formula & space group & case & theory & remark & result \\
\hline
tetragonal As2BiCsZn4 & P4/mmm & - & HISS & - & lowest optical-branch frequency at the BZ center (negative for an imaginary mode) -29.49 1/cm \\
LiYS$_2$ & R-3m, #166 & - & hybrid DFT (HSE06) & - & calculated VBM–CBM gap 2.90 eV \\
Pb$_3$Sn$_2$S$_3$Se$_2$ & R3m, #160 & - & DFT-PBEsol & - & lowest optical-branch frequency at the BZ center (negative for an imaginary mode) 34.42 1/cm \\
MnBeZn$_2$O$_4$ & I-42m, #121 & uniaxially strained by -2.4% along [110] & hybrid DFT (HSE06) & - & average lateral strain 0.882 % \\
Cd2HgSeTeS & C2 & - & DFT (r2SCAN) & - & electron effective mass m* 0.06 m₀ \\
BaCrF$_6$ & R-3m, #166 & under biaxial strain of +1% in the (0001) plane, other dimensions fixed & DFT (r2SCAN) & - & mean distance to the closest neighbouring atom 1.952 Å; shortest Cr nearest-neighbour distance 1.829 Å; longest Cr bond length in the first coordination shell 1.829 Å \\
H$_6$O$_2$ICl & R3m, #160 & - & TM & doubtful: it includes the strain energy of another functional's geometry & mixing enthalpy with respect to R3m H$_3$OI and R3m H$_3$OCl 6.254 meV per atom \\
PbS$_2$ (lead(IV) sulfide) & P6$_3$mc, #186 & - & r2SCAN+D3(BJ) & - & ρ$_{calc}$ 6.201 g cm⁻³; mean distance to the closest neighbouring atom 2.684 Å; unit-cell parameter a 3.821 Å; c-axis length 11.49 Å; average Pb-site bond length (6 nearest neighbors) 2.685 Å \\
monoclinic Al2As2GaInSb2 & P2 & - & DFT-PBEsol & - & incompressibility 57 GPa \\
CsLiTe & Pnma & - & DFT (r2SCAN) & - & calculated VBM–CBM gap 2.78 eV \\
MnZnSn & P4/nmm, #129 & - & SevenNet-0 (machine-learned potential) & not the ground state & ΔH$_f$ 0.03 eV atom⁻¹ \\
LiSeO$_3$F & C2/m, #12 & using the LiSO$_3$F cell parameters & HSE06+D3(BJ) & without LO-TO splitting & ω$_{max}$(Γ) 1051 1/cm \\
ScZr$_2$Mg & I-4m2, #119 & - & PET-OMAD-S (machine-learned potential) & - & volume per atom 21.9 Å^3/atom \\
Y$_4$In$_3$GaSe$_2$ & Pm, #6 & uniaxially strained by +2.4% along [010] & DFT (r2SCAN) & - & DOS within ~0.2 eV of E$_F$ 0.215 states/eV per atom; strain energy E$_s$ 4.410 meV per atom; applied uniaxial stress (σ > 0 for tension) 2.378 GPa \\
InBiTe2 & R3m & - & DFT-PBEsol & without LO-TO splitting & ω$_{max}$(Γ) 118 1/cm \\
AlHf$_2$Ti & P4/mmm, #123 & - & MACE-MPA-0 (machine-learned potential) & without LO-TO splitting & ω$_{max}$(Γ) 241 1/cm \\